crystal & case & functional & remark & result \\
\hline
bromine-terminated silicon (100) in the 2×1 reconstruction (one Br at each end of every dimer) & one impact of a neutral 15 eV Ar atom, incident along the normal, on a line that passes 0.93 Å from Br 2.1 Å above the top and 0.70 Å from Si at the top, slab at 0 K & r2SCAN molecular dynamics & not checked against measurements; one trajectory, not a mean & kinetic energy of the reflected Ar 3.70 eV; share of its energy that the reflected Ar keeps 24.7 %; exit angle of the reflected Ar (from the normal) 20 degrees; scattering angle of the reflected Ar (from its incident direction) 160 degrees \\
graphite(0001) & one impact of a neutral 14 eV Ar atom, incident at 45° from the normal, on a line that passes 2.00 Å from C at the top and 1.01 Å from C at the top, slab at 0 K & r2SCAN molecular dynamics & not checked against measurements; one trajectory, not a mean & kinetic energy of the reflected Ar 6.29 eV; share of its energy that the reflected Ar keeps 44.9 %; exit angle of the reflected Ar (from the normal) 58 degrees; scattering angle of the reflected Ar (from its incident direction) 77 degrees \\
bare p(2×2)-reconstructed Si0.5Ge0.5(100) surface with buckled dimers & one impact of a neutral 25 eV Ar atom, incident along the normal, on a line that passes 0.80 Å from Ge at the top and 1.81 Å from Ge 1.5 Å below the top, slab at 0 K & r2SCAN molecular dynamics & not checked against measurements; one trajectory, not a mean & kinetic energy of the reflected Ar 4.76 eV; share of its energy that the reflected Ar keeps 19.0 %; exit angle of the reflected Ar (from the normal) 25 degrees; scattering angle of the reflected Ar (from its incident direction) 155 degrees \\
amorphous SiO2 with free OH at a surface density of 1.4 groups/nm² & one impact of a neutral 15 eV Ar atom, incident along the normal, aimed at a point 0.1 Å from the middle of the widest gap between the top atoms, on a line that passes 0.78 Å from O 3.4 Å below the top and 1.48 Å from Si 3.7 Å below the top, slab at 0 K & RPBE molecular dynamics & not checked against measurements; one trajectory, not a mean; a learned potential made the glass & kinetic energy of the reflected Ar 1.93 eV; share of its energy that the reflected Ar keeps 12.9 % \\
fluorinated monoclinic HfO2(-111) with 18.3 × 10¹⁴ F atoms/cm² & one impact of a neutral 15 eV Ar atom, incident along the normal, on a line that passes 1.14 Å from F 1.0 Å above the top and 1.30 Å from Hf 0.5 Å below the top, slab at 0 K & r2SCAN molecular dynamics & not checked against measurements; the total energy wasn't well conserved; one trajectory, not a mean & kinetic energy of the reflected Ar 2.49 eV; share of its energy that the reflected Ar keeps 16.6 % \\